Simulation summary

At the r²SCAN level, Ti₅Se₄ in #87 shows a DOS near EF (about ±0.4 eV) of 0.746 states/eV per atom.
At the r²SCAN+SOC level, W on the Ge site in Hf₃Ge₂ in #127 (substituted fraction x = 1/12) (remark: doubtful: it includes the strain energy of another functional's geometry) shows a substitution energy of 3.32 eV.
At the PBEsol level, a (110) slab of HfTa₄Ir₅ in #123 (d_slab = 8.1 Å) shows a DOS near EF (about ±0.2 eV) of 0.853 states/eV per atom.
According to SCAN+rVV10, CaYPd₆ in #187 has a DOS near EF (about ±0.4 eV) of 0.751 states/eV per atom.
At the r²SCAN level, MnFe₂ in #69 shows a net spin moment of 1.81 μB per atom.
At the PBEsol+DMFT level, Cl substituting for S (site 1 of 8) in Hf2ZrNbS8 in P3m1 (1 in 32) shows a largest paramagnetic-state d-shell local moment at long times of 0.293 Bohr magnetons and a maximum short-time (τ = 0) d-shell moment of 1.699 Bohr magnetons.
At the rev-vdW-DF2 level, Pd₄Au₃Al in #139 shows a DOS near EF (about ±0.4 eV) of 0.370 states/eV per atom.
According to AM05, CaCo₂B₂N in #139 has a DOS near EF (about ±0.4 eV) of 0.760 states/eV per atom, a spin polarisation of the electronic states near the Fermi level of -6.09 % and a largest atomic spin magnetic moment of 0.071 Bohr magnetons.
At the PBEsol level, MnIr₃Al₂ in #164 shows a cell length a of 4.231 angstrom, a length of lattice vector c of 5.187 angstrom, a density of 14.16 g cm⁻³, an average distance from each atom to its closest neighbor of 2.581 angstrom and a shortest interatomic distance d_min of 2.575 angstrom.
According to MS0, Zr₅Ru₆Al in #71 has a DOS near EF (about ±0.4 eV) of 0.252 states/eV per atom.
According to r²SCAN, a (110) slab of Hf₈Al in #139 (d_slab = 13.2 Å) has a DOS near EF (about ±0.2 eV) of 1.509 states/eV per atom.
At the SG4 level, a (010) slab of Zr₂Ti₃N₅ in #71 (d_slab = 6.6 Å) shows a work function φ of 2.49 eV.
According to AM05, neutral Li in an interstitial position in CsGeO₆I in #149 (27 atoms/cell) has a net spin magnetic moment per cell of 0.927 Bohr magnetons and a largest atomic spin magnetic moment of 0.133 Bohr magnetons.
According to r²SCAN+rVV10+SOC, Pb on the Cd site (site 2 of 2) in MgCd₂Te₃ in #9 (substituted fraction x = 1/12) (remark: doubtful: it includes the strain energy of another functional's geometry) has a substitution energy of 1.04 eV.
At the PBEsol level, La₂NSeF in #12 (remark: without LO-TO splitting) shows a highest Γ-point phonon frequency of 513 cm-1.
At the r²SCAN level, Cd on the Sc site in MgScNiCu in #216 (substituted fraction x = 1/8) shows a substitution energy of 1.12 eV.
According to LDA, neutral Sb on the Ga site (site 3 of 7) in Ga₇AlAs₇Sb in #160 (48 atoms/cell) (remark: doubtful) has a net spin magnetic moment per cell of 0.231 Bohr magnetons and a largest atomic spin magnetic moment of 0.050 Bohr magnetons.
At the PET-OMat-S (machine-learned potential) level, W on the Ta site in Ta₂CSb₂ in #166 (substituted fraction x = 1/14) (remark: doubtful: it includes the strain energy of another functional's geometry) shows a substitution energy of 1.19 eV.
At the r²SCAN level, a (100) slab of Y₂ZrP₃ in #139 (d_slab = 9.7 Å) shows a surface energy σ of 1.53 J m-2.
At the PBEsol level, a neutral Al vacancy in Pt₂Cu₂Al in #166 (35-atom supercell, referenced to the pure elements) shows a formation energy of 1.12 eV.
At the PET-OMat-S (machine-learned potential) level, a neutral Hf vacancy in Hf₂TaNb₃C₆ in #164 (36-atom supercell, referenced to the pure elements) shows a formation energy of 6.13 eV.
According to evGW@r²SCAN, Zn₄STe₃ in #8 has a median optical transition energy of 6.101 eV.
At the PBEsol level, neutral Hf on the Zr site (site 1 of 4) in Hf₃Zr₄TiN₈ in #8 (48 atoms/cell) shows a DOS near EF (about ±0.4 eV) of 0.331 states/eV per atom.
At the r²SCAN+D3(BJ)-ATM level, a neutral Al-on-Au antisite in HfAuAl in F-43m (48-atom cell, from the pure elements) shows a formation energy of 3.04 eV.